formula  space group  theory  remark  bulk modulus [GPa]
MoZr2C3  P3m1  DFT-HSE06  -  184
HfTi2Zn  P4/mmm  DFT-PBEsol  -  117
InGe2Te3  P-3m1  PET-MAD-S 1.6 (machine-learned potential)  -  44
LaIrCu  Imma  DFT-PBEsol  -  139
H6O2ICl  R3m  PBEsol+D3(BJ)  -  12
LaAg4Si2  I4/mmm  DFT-PBEsol  -  96
Hf2WTiSi4  Pmm2  MACE-MPA-0 (machine-learned potential)  doubtful: it relaxed to a cell whose proportions differ from the given one's by over 8%  133
Cd3ZnSe2Te2  P3m1  vdW-DF2  -  34
HfPtPdAu  I-4m2  BEEF-vdW  -  174
BeCdZn2Se4  Pmm2  PET-OMat-S (machine-learned potential)  -  56
CuInSiSe4  I-4  PET-MAD-S 1.6 (machine-learned potential)  -  38
La2In3GaAl4  Amm2  DFT-r2SCAN  -  65